Simulation summary

monoclinic Cl$_{8}$Mg$_{3}$Rb$_{2}$ (space group #12) was studied in r2SCAN+rVV10, where its average electron effective mass equals 0.46 m_e.
Within r2SCAN+rVV10, tetragonal Br$_{7}$Cs$_{2}$Hg$_{2}$Rb (space group #139) is found to have an average electron effective mass of 0.34 m_e.
hexagonal As$_{4}$BrCsO$_{6}$ (space group #191) was studied in r2SCAN+rVV10, where its average electron effective mass equals 0.45 m_e.
Within r2SCAN, trigonal F$_{8}$KTl$_{3}$Zn$_{2}$ (space group #164) is found to have an average electron effective mass of 0.62 m_e.
KBaB5O9 (space group P21/c) was studied in r2SCAN, where its average electron effective mass equals 0.70 m_e.
Within r2SCAN, monoclinic Cl$_{5}$Li$_{4}$Na (space group #12) is found to have an average electron effective mass of 0.47 m_e.
monoclinic CrF$_{6}$FeK (space group #15) was studied in r2SCAN+U, where its average electron effective mass equals 30.00 m_e.
monoclinic TiC$_{5}$H$_{5}$Cl$_{3}$ (space group #11) was studied in r2SCAN+rVV10, where its average electron effective mass equals 18.00 m_e.
Au3SnP7 (space group P21/m) was studied in r2SCAN, where its average electron effective mass equals 0.28 m_e.
Within r2SCAN+rVV10, orthorhombic KLaMgS$_{3}$ (space group #62) is found to have an average electron effective mass of 2.50 m_e.
monoclinic Cu$_{2}$GeHgSe$_{2}$Te$_{2}$ (space group #5) was studied in HSE06 + SOC, where its average electron effective mass equals 0.07 m_e.
orthorhombic TmCsSiS4 (space group P2_12_12_1) was studied in r2SCAN+rVV10, where its average electron effective mass equals 1.40 m_e.
SO2 (space group Aea2) was studied in r2SCAN+rVV10, where its average electron effective mass equals 2.40 m_e.
Within r2SCAN, rhombohedral H$_{6}$Li$_{4}$Ru (space group #167) is found to have an average electron effective mass of 0.76 m_e.
monoclinic I$_{4}$LiNaTl$_{2}$ (space group #10) was studied in r2SCAN+rVV10, where its average electron effective mass equals 0.43 m_e.
monoclinic CdCl$_{6}$NiRb (space group #5) was studied in r2SCAN+U+rVV10, where its average electron effective mass equals 6.30 m_e.
Within r2SCAN, rhombohedral GaO$_{12}$P$_{3}$Zr$_{2}$ (space group #167) is found to have an average electron effective mass of 4.50 m_e.
SrRhRuO6 (space group P312) was studied in r2SCAN, where its average electron effective mass equals 1.30 m_e.
Within r2SCAN+U, monoclinic FeO$_{9}$Se$_{3}$ (space group #9) is found to have an average electron effective mass of 5.10 m_e.
rhombohedral HgLi$_{4}$Sb$_{2}$ (space group #166) was studied in r2SCAN+rVV10, where its average electron effective mass equals 0.42 m_e.
Within r2SCAN+rVV10, trigonal Cl$_{6}$ErPbTl (space group #163) is found to have an average electron effective mass of 1.50 m_e.
Within r2SCAN, monoclinic F$_{7}$GeLi$_{3}$ (space group #8) is found to have an average electron effective mass of 0.88 m_e.
Within r2SCAN+rVV10, monoclinic titanium tetrafluoride (space group #15) is found to have an average electron effective mass of 24.00 m_e.
trigonal barium iron niobate (space group #164) was studied in r2SCAN+U, where its average electron effective mass equals 2.50 m_e.
Within r2SCAN+rVV10, InGaS3 (space group P1) is found to have an average electron effective mass of 0.27 m_e.
triclinic C$_{14}$H$_{13}$N$_{5}$O$_{2}$S (space group #2) was studied in r2SCAN+rVV10, where its average electron effective mass equals 9.10 m_e.
orthorhombic F$_{5}$InMn (space group #71) was studied in r2SCAN+U, where its average electron effective mass equals 0.52 m_e.
Within r2SCAN+U+rVV10, Na3Li3MnBr8 (space group R-3m) is found to have an average electron effective mass of 12.00 m_e.
triclinic C$_{11}$H$_{9}$Cl$_{2}$N$_{3}$O (space group #2) was studied in r2SCAN+rVV10, where its average electron effective mass equals 6.80 m_e.
Within r2SCAN, monoclinic Ce$_{2}$N$_{2}$PuSb$_{2}$ (space group #12) is found to have an average electron effective mass of 8.90 m_e.
Within r2SCAN, monoclinic CsF$_{5}$Rb$_{4}$ (space group #12) is found to have an average electron effective mass of 0.47 m_e.
orthorhombic perovskite silver niobate (space group #57) was studied in r2SCAN, where its average electron effective mass equals 0.64 m_e.